Simulation summary

crystal & space group & system & lab value & theory & remark & result \\
\hline
pyrite-type palladium diselenide & - & under uniaxial strain of +2% in the [010] direction & unstrained PdSe2 (distorted pyrite-type orthorhombic, Pbca): density = 6.77 g/cm³ & PBEsol & - & D$_{calc}$ 7.507 g/cm³; average nearest-neighbor distance 2.483 Å; minimum distance from Pd to its nearest neighbors 2.557 Å; longest Pd–neighbour distance in the first coordination sphere 2.612 Å; average Poisson strain -0.788 % \\
trigonal Mo$_{3}$NbS$_{2}$Se$_{6}$ & P3m1 & - & - & r2SCAN+D3(BJ) & - & D$_{calc}$ 6.315 g/cm³; average nearest-neighbor distance 2.504 Å; lattice parameter a 3.305 Å; unit cell dimension c 25.53 Å; ⟨d⟩ from the Nb site to its 6 NNs 2.566 Å \\
tetragonal Sn$_{5}$Co$_{4}$Fe & P4/mmm & - & - & r2SCAN & doubtful: two programs disagree under PBEsol & D$_{calc}$ 9.561 g/cm³ \\
tetragonal GaCo$_{2}$Ir$_{2}$Fe$_{2}$Si & P$\bar{4}$m2 & - & - & PBEsol & - & D$_{calc}$ 12.11 g/cm³; average nearest-neighbor distance 2.495 Å; lattice parameter a 3.892 Å; unit cell dimension c 6.441 Å; ⟨d⟩ from the Fe site to its 8 NNs 2.527 Å \\
alpha-N & Pa-3 & started as Pa-3 & density = 1.026 g/cm³ (solid, solid, low temperature) & HSE06+D3 & - & D$_{calc}$ 1.091 g/cm³; average nearest-neighbor distance 1.102 Å; minimum pair distance r$_{min}$ around N sites 1.102 Å \\
rhombohedral Ge$_{5}$S$_{6}$ & R$\bar{3}$m & - & - & rev-vdW-DF2 & - & D$_{calc}$ 4.239 g/cm³; average nearest-neighbor distance 2.529 Å; lattice parameter a 3.689 Å; unit cell dimension c 55.39 Å; average S-site bond length (first coordination sphere) 2.656 Å \\
Ba3ZnAs2O & P4/mmm & - & - & HSE06 & - & D$_{calc}$ 4.567 g/cm³; average nearest-neighbor distance 2.520 Å; lattice parameter a 4.673 Å; unit cell dimension c 10.71 Å; average As-site bond length (first coordination sphere) 2.296 Å \\
tetragonal Cu$_{4}$Zr$_{6}$LuY & I4mm & - & - & r2SCAN & - & D$_{calc}$ 7.306 g/cm³; average nearest-neighbor distance 2.864 Å; lattice parameter a 4.599 Å; unit cell dimension c 22.89 Å; ⟨d⟩ from the Lu site to its 13 NNs 3.226 Å \\